additional H atom in a-Ti42Si8N50, in one cell, at the highest saddle of the easiest endless path, with nearby atoms N 1.24, Ti 1.89, Ti 1.91, Ti 1.95 Å away by r2SCAN meta-GGA (remark: a learned potential made the glass) => imaginary vibrational frequency of H in the fixed host (lowest of three modes) 826 cm⁻¹, ν2 of H (fixed host, ν1 ≤ ν2 ≤ ν3) 1174 cm⁻¹, H vib. freq. (highest of 3, fixed host) 1466 cm⁻¹
half-reaction [AuCl(OH)(H2O)2]⁺(aq) + 2 e⁻ → [AuCl(OH)]⁻(aq) + 2 H2O by r²SCAN-D4/SMD//B3LYP-D4 with 12 explicit outer waters (remark: the method's mean absolute error on like measurements is 0.30 V) => standard electrode potential vs SHE 0.93 V
alpha-Al2O3 in R-3c, C interstitial defect, spin magnetic moments of 1 and 0 μB in charge states +3 and +2, respectively by DD-r²SCAN (remark: the same atoms are lower as another defect; such values missed their lab check) => emission FWHM at 0 K for electron capture in charge state +3 0.73 eV
the gas-phase dissociative ionization e⁻ + C2F3Cl → CFCl⁺ + CF2 + 2 e⁻, parent molecule: chlorotrifluoroethylene by PBE0-D3(BJ)//ωB97X-D3(BJ) => thermodynamic threshold (T = 0 K) 13.75 eV
cubic SrTiO3 in Pm-3m, P at the Sr position by r²SCAN with HSE06 band edges (remark: a further charge may be stable) => highest stable charge q 3 e, minimum stable charge q_min 1 e
reactant complex of the gas-phase reaction Si(CH3)3(N(CH3)2) + Si(OH)(CH3)(OSiH3)2 → Si(CH3)(OSiH3)2(OSi(CH3)3) + HN(CH3)2, singlet; second reactant: a molecular model of a silanol beside a methyl; surface modeled: a low-k organosilicate by ωB97X-D3(BJ) => interatomic distance R(Si-N) for the bond cleaved during the reaction 1.76 Å, MBO of the Si–N bond that breaks in the reaction 0.92, interatomic distance R(H-O) for the bond cleaved during the reaction 1.00 Å, MBO of the H–O bond that breaks in the reaction 0.84, separation of the silicon and oxygen atoms between which the reaction forms a bond 3.79 Å, MBO(Si–O) for the bond formed during the reaction 0.00
t-phase ZrO2 (P42/nmc) doped with 3.12% Y (cation-site basis) and 1.56% F (anion-site basis), fully relaxed, single Zr31YO63F SQS by HSE06 hybrid DFT (remark: not checked against measurements) => calculated bandgap (counting any defect levels) 5.7 eV
reaction H2* + Cl* → HCl* + H* on Al/Ni-terminated NiAl(110) precovered with 8.5 Cl per nm², in-plane cell area 0.94 nm² by r²SCAN+rVV10//rev-vdW-DF2 (remark: the same calculation in rev-vdW-DF2 missed its lab check on clean surfaces' barriers; the barrier may be too high, as the path starts above the reactants' lowest state; the layer rearranges into a higher form than its reference, and a lower one may exist) => activation energy Ea (reference: reactants adsorbed separately) 1.18 eV, reverse Ea relative to isolated adsorbed products 0.90 eV, TS energy shift, covered minus clean surface, gas-referenced 1.31 eV
clean tungsten (110) surface, MoCl5 adsorbed on a full inhibitor layer of pyridine (bound by pyridine → C5H4N* + ½ H2; 4.7 per nm²), less one molecule per cell,, at a gas pressure of 10 Pa, in a 1.48 nm² simulation cell by transition-state theory on optB88-vdW//r²SCAN+rVV10 (remark: not checked against measurements; the inhibitors move aside, over an unknown barrier; with estimated vibrations) => log10 θeq of the intact molecule at 400 °C, neglecting reactions 0.0
perovskite (BaTiO3)_8 containing 3 substitutional Hf at Ti positions, one quasi-random cell, stress-free, space group Cm, pseudocubic axes a ≤ b ≤ c, single domain at 0 K and fixed strain by DFT-LDA (remark: the same calculation in r2SCAN+rVV10 missed its lab check; the cell is polar, so this may be a frozen ferroelectric's response) => lowest principal static dielectric constant 39.8, second-largest eigenvalue of the total (electronic + ionic) dielectric tensor 50.0, ε_static (largest eigenvalue) 53.5
methylated amorphous SiO2 (a model of SiOCH), with 2.8 Si-CH3 and 1.4 OH per nm², reaction O-[C4H12NSi]* + MoCl5 → O-MoCl4* + [C4H12NSi]Cl at a full inhibitor layer of bis(dimethylamino)dimethylsilane (bound by SiMe2(NMe2)2 + H* → SiC4H12N* + C2H7N; 0.7 per nm²), 1.45 nm² cell by rev-vdW-DF2//r²SCAN+rVV10 (remark: not checked against measurements; one patch of a glass that a learned potential made; the slab may have a lower form) => ETS − E(separated reactants) 2.01 eV, final-state energy with products adsorbed, relative to reactants at infinite separation -0.50 eV, E(separated products) − E(separated reactants) 0.08 eV
beta-SiC, Cu at the Si position, defect conc. 1E20/cm³, zero charge, 3 unpaired e⁻ by r²SCAN + T-matrix and Boltzmann transport (remark: this method missed its lab check; leaves out scattering by the defect's spin or reorientation) => mean phonon-defect scattering rate τ⁻¹ at 2 THz from the force-constant perturbation VK alone 0.086 ns⁻¹, mean phonon-defect scattering rate τ⁻¹ at 3 THz from the force-constant perturbation VK alone 0.46 ns⁻¹, mean phonon-defect scattering rate τ⁻¹ at 4 THz from the force-constant perturbation VK alone 1.6 ns⁻¹, mean phonon-defect scattering rate τ⁻¹ at 6 THz from the force-constant perturbation VK alone 16 ns⁻¹, mean phonon-defect scattering rate τ⁻¹ at 8 THz from the force-constant perturbation VK alone 130 ns⁻¹, mean phonon-defect scattering rate τ⁻¹ at 12 THz from the force-constant perturbation VK alone 85 ns⁻¹
H-precovered Si0.75Ge0.25(001)-(2×1), reaction site excepted, reaction Cl* + H* → HCl(g) (recombinative desorption) at neighbouring atoms of two dimers in one row (Si-Cl and Si-H), A = 2.41 nm² per surface cell by HSE06-D3(BJ)//r²SCAN+rVV10 with a CCSD(T) cluster correction (remark: not checked against measurements; one random arrangement of the alloy) => reaction energy to the adsorbed products, before desorption 3.21 eV
MFM capacitor at V = 0 (film: Pca21 Hf0.5Zr0.5O2 (111), both electrodes: Ti (0001)), film thickness 6 cation planes, ordered cation arrangement, misfit strain taken up by hcp Ti, sharp interfaces, no domain walls, P measured from cubic fluorite by PBEsol on r²SCAN+rVV10 geometries (remark: the same calculation in r2SCAN+rVV10 missed its lab check; the electrode is strained by up to 7.9%; an electrode reconstructed; includes any change in the interface's bonding) => ΔΦB for electrons (P away from electrode − P toward electrode) -0.10 eV
amorphous HfO2 with 6.7 OH per nm², butyl(dimethylamino)dimethylsilane adsorbed, 1.19 nm² cell by r²SCAN+rVV10 (remark: not checked against measurements; crowded by its periodic images; one patch of a glass that a learned potential made) => non-dissociative adsorption energy (negative if bound) -1.42 eV
the reaction CH2C* → CH2* + C* on Ru(10-11) by harmonic transition-state theory on r²SCAN+rVV10//rev-vdW-DF2 (remark: the same calculation in rev-vdW-DF2 missed its lab check on barriers) => log₁₀ of the forward rate constant kf (s⁻¹) at 200 °C 2.2, log₁₀ of the forward rate constant kf (s⁻¹) at 300 °C 4.2, log₁₀ of the forward rate constant kf (s⁻¹) at 400 °C 5.6, 300 °C reverse rate constant per site at unit coverages, log10(k/s⁻¹) -1.8